Simulation summary

At the DFT-HSE06 level, beta-BiNbO₄ shows a magnetic moment of 0.00 μB/atom.
According to DFT-r2SCAN, ThNbN₃ (space group Cmcm) has a magnetic moment of 0.00 μB/atom.
According to r2SCAN+rVV10, YZnPO (space group P4/nmm) has a magnetic moment of 0.00 μB/atom.
According to r2SCAN+rVV10, Ti₁₀Ge₃As₃ (space group P6̄2m) has a magnetic moment of 0.00 μB/atom.
At the r2SCAN+U level, CuW₇(P₂O₇)₈ (space group P1̄) (remark: the magnetic order is undecided) shows a magnetic moment of 0.09 μB/atom.
At the r2SCAN+rVV10 level, LiGeSbO₅ (space group Cc) shows a magnetic moment of 0.00 μB/atom.
At the DFT-r2SCAN level, K₂Ag₄In₃ (space group C2/m) shows a magnetic moment of 0.00 μB/atom.
At the r2SCAN+rVV10 level, Pa₃Sb₄ (space group I4̄3d) shows a magnetic moment of 0.43 μB/atom.
At the DFT-r2SCAN level, Cu₂InBTe₄ (space group I4̄) shows a magnetic moment of 0.00 μB/atom.
According to r2SCAN+rVV10, CdGaSnSb3 (space group Imm2) has a magnetic moment of 0.00 μB/atom.
At the rev-vdW-DF2 level, SrTe2 (space group I4/mcm) shows a magnetic moment of 0.00 μB/atom.
According to DFT (LDA), W₃Si₄ (space group I4/mmm) has a magnetic moment of 0.00 μB/atom.
At the DFT-r2SCAN level, Nb₃Mo₇ (space group C2/m) shows a magnetic moment of 0.00 μB/atom.
According to r2SCAN+D4, sudovikovite (PtSe₂) has a magnetic moment of 0.00 μB/atom.
At the DFT-r2SCAN level, CuPdO₂ (space group Pmna) shows a magnetic moment of 0.00 μB/atom.
At the DFT-r2SCAN level, Sc5N4 (space group R-3m) shows a magnetic moment of 0.00 μB/atom.